We ran DFT-LDA on antipolar Pbca ZrO2 co-doped with 3.12% Al and 3.12% Gd on the cation sublattice and charge-compensated by 1.56% vacancies on the O sublattice (stress-free, one quasi-random Zr30AlGdO63 cell) (remark: not checked against measurements) and found that its energy relative to the polar Pca21 phase is -14.9 meV per formula unit.

We ran HSE06 on r2SCAN+rVV10 geometries on the tetragonal (P42/nmc) phase of ZrO2 doped with Ga on 12.5% of cation sites, with 3.12% of the O sites vacant for charge compensation (stress-free, one quasi-random Zr28Ga4O62 cell) (remark: the same calculation in r2SCAN+rVV10 missed its lab check; the polar phase is strongly distorted; the tetragonal cell is distorted, and is tetragonal only on average) and found that its energy relative to the polar Pca21 phase is -30.6 meV per formula unit.

When Si:HfO2 in the monoclinic P21/c structure at 6.25% cation substitution, the dopants filling consecutive adjacent cation planes normal to the polar phase's c axis (stress-free, Hf30Si2O64 cell) is calculated with DFT (PBEsol) (remark: not checked against measurements), the energy relative to the polar Pca21 phase is -46.8 meV per formula unit.

We ran HSE06 on r2SCAN+rVV10 geometries on tetragonal (P42/nmc) ZrO2 with La on 12.5% of the cation sites and compensating vacancies on 3.12% of the O sites, with the dopants filling adjacent cation planes in turn, normal to the polar phase's a axis (stress-free, Zr28La4O62 cell) (remark: the same calculation in r2SCAN+rVV10 missed its lab check; a more distorted form of the stress-free polar phase is lower; the tetragonal cell is distorted, and is tetragonal only on average) and found that its energy relative to the polar Pca21 phase is -49.3 meV per formula unit.

We ran r2SCAN meta-GGA on antipolar Pbca HfO2 co-doped with 12.5% Y and 6.25% Ge on the cation sublattice and charge-compensated by 3.12% vacancies on the O sublattice (stress-free, one quasi-random Hf26Y4Ge2O62 cell) (remark: not checked against measurements) and found that its energy relative to the polar Pca21 phase is 0.9 meV per formula unit.

We ran r2SCAN meta-GGA on antipolar orthorhombic (Pbca) ZrO2 with Ti on 12.5% of the cation sites (stress-free, one quasi-random Zr28Ti4O64 cell) (remark: not checked against measurements) and found that its energy relative to the polar Pca21 phase is 0.4 meV per formula unit.

We ran HSE06 on r2SCAN+rVV10 geometries on antipolar Pbca ZrO2 co-doped with 12.5% La and 6.25% Ce on the cation sublattice and charge-compensated by 3.12% vacancies on the O sublattice (stress-free, one quasi-random Zr26La4Ce2O62 cell) (remark: not checked against measurements; the polar phase is strongly distorted; the antipolar phase is strongly distorted) and found that its energy relative to the polar Pca21 phase is 9.1 meV per formula unit.

When monoclinic (P21/c) ZrO2 with Y on 18.8% of the cation sites and compensating vacancies on 4.69% of the O sites (stress-free, one quasi-random Zr26Y6O61 cell) is calculated with r2SCAN meta-GGA (remark: not checked against measurements; the polar phase is strongly distorted; a more distorted form of the stress-free polar phase is lower), the energy relative to the polar Pca21 phase is -23.8 meV per formula unit.

We ran DFT-LDA on monoclinic (P21/c) ZrO2 with Ce on 6.25% of the cation sites, with the dopants filling adjacent cation planes in turn, normal to the polar phase's c axis (stress-free, Zr30Ce2O64 cell) (remark: not checked against measurements) and found that its energy relative to the polar Pca21 phase is -23.4 meV per formula unit.

When dual cation-doped m-ZrO2 (P21/c) with Y on 6.25% and Sc on 6.25% of cation sites and charge-compensating vacancies on 3.12% of O sites (stress-free, one quasi-random Zr28Y2Sc2O62 cell) is calculated with HSE06 on r2SCAN+rVV10 geometries (remark: not checked against measurements; a more distorted form of the stress-free polar phase is lower), the energy relative to the polar Pca21 phase is -55.3 meV per formula unit.

We ran HSE06 on r2SCAN+rVV10 geometries on antipolar Pbca-Hf0.5Zr0.5O2 with 18.8% of the host cations replaced by titanium (stress-free, one quasi-random Hf13Zr13Ti6O64 cell) (remark: not checked against measurements) and found that its energy relative to the polar Pca21 phase is 6.9 meV per formula unit.

We ran HSE06 on r2SCAN+rVV10 geometries on monoclinic (P21/c) ZrO2 with Al on 3.12% of the cation sites, Sc on 3.12% of the cation sites and compensating vacancies on 1.56% of the O sites (stress-free, one quasi-random Zr30AlScO63 cell) (remark: not checked against measurements) and found that its energy relative to the polar Pca21 phase is -60.3 meV per formula unit.